Simulation summary

We ran PBE0-D3(BJ)//ωB97X-D3(BJ) on the homogeneous gas reaction in which IrCl3 oxidatively adds NH3 to afford IrH(NH2)Cl3 (remark: the same calculation in ωB97M-V missed its lab check on activation energies; spin-contaminated; strong spin-orbit coupling is left out) and found that its H(TS) − H(separated reactants) at 298 K on the singlet (S = 0) surface is -5.0 kJ mol⁻¹. When the gas-phase abstraction reaction of H atoms with Si(OCH3)4 to give Si(OCH2)(OCH3)3 and H2 is calculated with r2SCAN-D4//ωB97X-D3(BJ) (remark: the same calculation in ωB97M-V missed its lab check on activation energies), the 298 K activation enthalpy for the doublet channel measured from the separated-reactant asymptote is -2.9 kJ mol⁻¹. We ran r2SCAN-D4//PBE0-D3(BJ) on the gas-phase reaction TiCp2(NMe2)2 → TiCp2H(NMe2) + MeN=CH2 (remark: not checked against measurements) and found that its enthalpy of activation at 298 K (one step) is 184.0 kJ mol⁻¹. We ran PW6B95-D3(BJ)//ωB97X-D3(BJ) on the gas-phase reaction Hf(N(CH3)2)3Cp + Si(NH2)4 → Hf(NHSi(NH2)3)(N(CH3)2)3 + CpH (second reactant: a molecular model of an amino group; surface modeled: silicon nitride) (remark: not checked against measurements; another of the model's groups binds in the highest saddle, which may lie too low) and found that its H(TS) − H(separated reactants) at 298 K on the singlet (S = 0) surface is 68.0 kJ mol⁻¹. When the gas-phase reaction NHCHCHNH → NHCHCN + H2 is calculated with r2SCAN+rVV10//PBE0-D3(BJ) (remark: the same calculation in ωB97M-V missed its lab check on main-group barriers), the activation enthalpy at 298 K (one step) is 378.1 kJ mol⁻¹. When the gas-phase reaction Al(N(CH3)2)2(MeCp) → AlH(N(CH3)2)(MeCp) + CH3NCH2 is calculated with PBE0-D3(BJ) (remark: the same calculation in ωB97M-V missed its lab check on main-group barriers), the activation enthalpy at 298 K (one step) is 172.7 kJ mol⁻¹ and the entropy of activation at 298 K and 1 bar for a single step is -1 J/(mol K). We ran ωB97M-V//ωB97X-D3(BJ) on the gas-phase reaction Al(CH3CH(CH3)O)(CH3)2 + SiH(OSiH3)3 → Al(Si(OSiH3)3)(CH3CH(CH3)O)(CH3) + CH4 (second reactant: a molecular model of a hydride; surface modeled: silica) (remark: not checked against measurements; another of the model's groups binds in the highest saddle, which may lie too low) and found that its H(TS) − H(separated reactants) at 298 K on the singlet (S = 0) surface is 135.5 kJ mol⁻¹. When the gas-phase reaction ZnH2 + H2O → ZnH(OH) + H2 is calculated with CCSD(T)//PBE0-D3(BJ) (remark: not checked against measurements; the barrier from the reactants' complex may be much higher), the one-step enthalpic barrier at 298 K, measured from the isolated reactants is 65.0 kJ mol⁻¹. When the gas-phase reaction Ta(NtBu)(NEtMe)3 → Ta(NtBu)(NHMe)(NEtMe)2 + C2H4 is calculated with ωB97M(2)//PBE0-D3(BJ) (remark: not checked against measurements), the enthalpy of activation at 298 K (one step) is 277.7 kJ mol⁻¹. We ran ωB97M(2)//PBE0-D3(BJ) on the gas-phase reaction B(OiPr)3 + H2S → B(OiPr)2(SH) + iPrOH (remark: not checked against measurements; the barrier from the reactants' complex may be much higher) and found that its one-step enthalpic barrier at 298 K, measured from the isolated reactants is 117.6 kJ mol⁻¹. We ran r2SCAN+rVV10//PBE0-D3(BJ) on the gas-phase reaction AlH2(dmap) → AlH(CH3N(CH3)CH2CH(CH2)O) + H2 (dmap: 1-dimethylamino-2-propoxide) (remark: the same calculation in ωB97M-V missed its lab check on main-group barriers) and found that its activation enthalpy at 298 K (one step) is 234.4 kJ mol⁻¹. When the bimolecular gas-phase insertion step SiH2 + VOCl3 → VO(SiH2Cl)Cl2 is calculated with PW6B95-D3(BJ)//ωB97X-D3(BJ) (remark: the same calculation in ωB97M-V missed its lab check on activation energies), the H(TS) − H(separated reactants) at 298 K on the singlet (S = 0) surface is -36.6 kJ mol⁻¹. We ran ωB97M(2)//PBE0-D3(BJ) on the gas-phase reaction SiH3N(C(CH3)(NCH(CH3)2))(CH(CH3)2) → CH3CH(CH3)NC(CH3)NC(CH3)CH3 + SiH4 (remark: the same calculation in ωB97M-V missed its lab check on main-group barriers) and found that its activation enthalpy at 298 K (one step) is 234.6 kJ mol⁻¹. We ran CCSD(T)//ωB97X-D3(BJ) on the bimolecular gas-phase abstraction step SiH3 + SiH2Cl2 → SiH3Cl + SiH2Cl (remark: the same calculation in ωB97M-V missed its lab check on activation energies) and found that its 298 K activation enthalpy for the doublet channel measured from the separated-reactant asymptote is 82.8 kJ mol⁻¹. We ran ωB97M-V//ωB97X-D3(BJ) on the gas-phase abstraction Ir(MeCp)(chd) + OH → Ir(cyclo[C(CH2)CHCHCHCH])(chd) + H2O (chd: 1,3-cyclohexadiene) (remark: this method missed its lab check on activation energies) and found that its 298 K activation enthalpy for the doublet channel measured from the separated-reactant asymptote is 1.5 kJ mol⁻¹. We ran ωB97M-V//PBE0-D3(BJ) on the gas-phase reaction Cu(NEt2) → Cu(NHEt) + C2H4 (remark: not checked against measurements; the program warned about an electronic state) and found that its enthalpy of activation at 298 K (one step) is 235.6 kJ mol⁻¹, its Gibbs free energy of activation at 298 K and 1 bar (one step) is 235 kJ mol⁻¹, its Gibbs free energy of activation at 500 K and 1 bar (one step) is 235 kJ mol⁻¹ and its Gibbs free energy of activation at 700 K and 1 bar (one step) is 234 kJ mol⁻¹. When the gas-phase reaction Ru(EtCp)Me(CO)2 + NH3 → Ru(EtCp)(NH2)(CO)2 + CH4 is calculated with ωB97M(2)//PBE0-D3(BJ) (remark: not checked against measurements; the barrier from the reactants' complex may be much higher), the one-step enthalpic barrier at 298 K, measured from the isolated reactants is 244.9 kJ mol⁻¹. When the gas-phase reaction SiMe2(OMe)2 + H2O → SiMe(OH)(OMe)2 + CH4 is calculated with ωB97M(2)//PBE0-D3(BJ) (remark: not checked against measurements; the barrier from the reactants' complex may be much higher), the one-step enthalpic barrier at 298 K, measured from the isolated reactants is 178.2 kJ mol⁻¹. We ran CCSD(T)//ωB97X-D3(BJ) on the bimolecular gas-phase abstraction step SiCl3 + GeCl4 → SiCl4 + GeCl3 (remark: the same calculation in ωB97M-V missed its lab check on activation energies; its basis overbinds saddles with such heavy atoms, so the barrier is probably too low) and found that its 298 K activation enthalpy for the doublet channel measured from the separated-reactant asymptote is 33.6 kJ mol⁻¹. When the gas-phase addition pathway from MoO2F2 + H2O to MoO(OH)2F2 is calculated with r2SCAN-D4//ωB97X-D3(BJ) (remark: not checked against measurements), the H(TS) − H(separated reactants) at 298 K on the singlet (S = 0) surface is 37.8 kJ mol⁻¹. When the gas-phase reaction Mg(EtCp)2 + H2O → Mg(EtCp)(OH) + EtCpH is calculated with CCSD(T)//PBE0-D3(BJ) (remark: not checked against measurements; the saddle lies below the separated products; the barrier from the reactants' complex may be much higher), the one-step enthalpic barrier at 298 K, measured from the isolated reactants is 18.8 kJ mol⁻¹. When the gas-phase reaction Zr(OEt)4 + HF → ZrF(OEt)3 + EtOH is calculated with ωB97M-V//PBE0-D3(BJ) (remark: not checked against measurements; the reactants first form a complex; the barrier from the reactants' complex may be much higher), the one-step enthalpic barrier at 298 K, measured from the isolated reactants is -43.6 kJ mol⁻¹, the ΔG‡ (298 K, 1 bar), one step, relative to separated reactants is -1 kJ mol⁻¹, the ΔG‡ (500 K, 1 bar), one step, relative to separated reactants is 29 kJ mol⁻¹ and the ΔG‡ (700 K, 1 bar), one step, relative to separated reactants is 59 kJ mol⁻¹. We ran CCSD(T)//PBE0-D3(BJ) on the gas-phase reaction GeBr4 + H2S → GeBr3(SH) + HBr (remark: not checked against measurements; the barrier from the reactants' complex may be much higher) and found that its one-step enthalpic barrier at 298 K, measured from the isolated reactants is 137.3 kJ mol⁻¹. We ran r2SCAN-D4//ωB97X-D3(BJ) on the gas-phase reaction Hf(N(CH3)2)4 + cyclo[NHSiH2NHSiH2] → Hf(cyclo[NSiH2NHSiH2])(N(CH3)2)3 + HN(CH3)2 (second reactant: a molecular model of a silazane ring of two Si; surface modeled: silicon nitride) (remark: not checked against measurements; a structure keeps a stray imaginary mode) and found that its H(TS) − H(separated reactants) at 298 K on the singlet (S = 0) surface is -14.8 kJ mol⁻¹.